DFT results

monoclinic ordered In0.25Ga0.75Sb0.5As0.5 (Pm) was studied in r²SCAN+SOC, where its energy relative to the composition-weighted average of InGa3Sb4 and InGa3As4 in their Pm forms equals 29.09 meV atom⁻¹.
monoclinic ordered In0.25Ga0.75Sb0.75As0.25 (Pm) was studied in PBEsol+D3(BJ) (remark: doubtful: it includes the strain energy of another functional's geometry), where its energy relative to the composition-weighted average of InGa3Sb4 and InGa3As4 in their Pm forms equals -3.996 meV atom⁻¹.